{"formula": "LaSiF", "sg": "Cmcm", "xc": "DFT (r2SCAN)", "nearest neighbours (Si–Si) [Å]": 2.35, "nearest neighbours (La–F) [Å]": 2.57}
{"formula": "Sr11InP9", "sg": "Iba2", "xc": "r2SCAN+rVV10", "nearest neighbours (P–P) [Å]": 2.26, "nearest neighbours (In–P) [Å]": 2.65, "nearest neighbours (Sr–P) [Å]": 2.90}
{"formula": "UPu2N4", "sg": "Pbam", "xc": "DFT (r2SCAN)", "nearest neighbours (U–N) [Å]": 2.12, "nearest neighbours (Pu–N) [Å]": 2.30}
{"formula": "PdC10N2H10Cl4", "sg": "C2/m", "xc": "r2SCAN+rVV10", "nearest neighbours (N–H) [Å]": 1.03, "nearest neighbours (H–C) [Å]": 1.08, "nearest neighbours (C–C) [Å]": 1.38, "nearest neighbours (Pd–Cl) [Å]": 2.31}